Simulation summary

When TbCuGe [No. 186] is calculated with r²SCAN, the electrons per atom (filled shells, Tb 5d) is 2.1, the band centre from the Fermi level (filled shells, Tb 5d) is -2.90 eV, the electrons per atom (filled shells, Cu 3d) is 9.7, the band centre from the Fermi level (filled shells, Cu 3d) is -3.58 eV, the electrons per atom (filled shells, Ge 4s) is 1.4 and the band centre from the Fermi level (filled shells, Ge 4s) is -9.11 eV.
When La4MgTi3O12 [No. 2] is calculated with r2SCAN+U, the electrons per atom (filled shells, La 5d) is 1.2, the band centre from the valence band top (filled shells, La 5d) is -5.42 eV, the electrons per atom (filled shells, La 4f) is 0.2, the band centre from the valence band top (filled shells, La 4f) is -4.42 eV, the electrons per atom (filled shells, Ti 3d) is 2.0 and the band centre from the valence band top (filled shells, Ti 3d) is -4.47 eV.
When Rb5Te2Cl2 [No. 64] is calculated with r2SCAN+rVV10, the electrons per atom (filled shells, Cl 3p) is 5.8 and the band centre from the valence band top (filled shells, Cl 3p) is -3.81 eV.
We ran r²SCAN on HfNbMn4 [No. 164] and found that its electrons per atom (filled shells, Hf 5d) is 3.2, its band centre from the Fermi level (filled shells, Hf 5d) is -2.00 eV, its electrons per atom (filled shells, Nb 4d) is 4.4, its band centre from the Fermi level (filled shells, Nb 4d) is -1.89 eV, its electrons per atom (filled shells, Mn 3d) is 5.7 and its band centre from the Fermi level (filled shells, Mn 3d) is -2.80 eV.
When Ra2Mn2OSe2F2 [No. 139] is calculated with r²SCAN, the electrons per atom (filled shells, F 2p) is 5.8 and the band centre from the valence band top (filled shells, F 2p) is -5.37 eV.
We ran r2SCAN+rVV10 on C10H12F6O6 [P21/c] and found that its electrons per atom (filled shells, F 2p) is 5.3 and its band centre from the valence band top (filled shells, F 2p) is -4.84 eV.
When Mg14NbSb [No. 187] is calculated with r²SCAN, the electrons per atom (filled shells, Nb 4d) is 5.3, the band centre from the Fermi level (filled shells, Nb 4d) is -1.20 eV, the electrons per atom (filled shells, Sb 5s) is 1.9, the band centre from the Fermi level (filled shells, Sb 5s) is -9.81 eV, the electrons per atom (filled shells, Sb 5p) is 4.8 and the band centre from the Fermi level (filled shells, Sb 5p) is -3.43 eV.
We ran r2SCAN+rVV10 on Fr2B2S5 [Cmcm] and found that its electrons per atom (filled shells, B 2p) is 2.3, its electrons per atom (filled shells, S 3p) is 4.5 and its band centre from the valence band top (filled shells, S 3p) is -2.74 eV.
We ran r²SCAN on SrCoN [P42/mmc] and found that its electrons per atom (filled shells, Co 3d) is 7.7, its band centre from the Fermi level (filled shells, Co 3d) is -1.84 eV, its electrons per atom (filled shells, N 2p) is 4.5 and its band centre from the Fermi level (filled shells, N 2p) is -3.55 eV.
When Ti6RhGe2 [No. 189] is calculated with r²SCAN, the electrons per atom (filled shells, Ti 3d) is 2.9, the band centre from the Fermi level (filled shells, Ti 3d) is -1.45 eV, the electrons per atom (filled shells, Rh 4d) is 8.2, the band centre from the Fermi level (filled shells, Rh 4d) is -3.51 eV, the electrons per atom (filled shells, Ge 4s) is 1.4 and the band centre from the Fermi level (filled shells, Ge 4s) is -9.02 eV.
When C5H8Cl3GaN2 [No. 15] is calculated with r2SCAN+rVV10, the electrons per atom (filled shells, Ga 4p) is 1.0, the band centre from the valence band top (filled shells, Ga 4p) is -2.86 eV, the electrons per atom (filled shells, C 2p) is 2.9, the band centre from the valence band top (filled shells, C 2p) is -4.63 eV, the electrons per atom (filled shells, Cl 3p) is 5.5 and the band centre from the valence band top (filled shells, Cl 3p) is -1.64 eV.
We ran r²SCAN on Y2Ru3Sn5 [Ibam] and found that its electrons per atom (filled shells, Sn 5p) is 2.6 and its band centre from the Fermi level (filled shells, Sn 5p) is -3.43 eV.